Simulation summary

Crystal & Case & Functional & Remark & Adsorption-induced vacuum level shift ΔE$_{vac}$ (relative to the surface without adsorbate) [eV] \\
\hline
($\bar{1}$11)-oriented monoclinic HfO$_2$ after surface hydroxylation (2.3 × 10¹⁴ terminal and 2.3 × 10¹⁴ bridging OH groups/cm²) & adsorbed product of the step O-H* + Sn(NMe2)4 → O-Sn(NMe2)3* + HNMe2, coverage 0.76 per nm² & r²SCAN on r²SCAN+rVV10 geometries & the product may have lower forms & -0.58 \\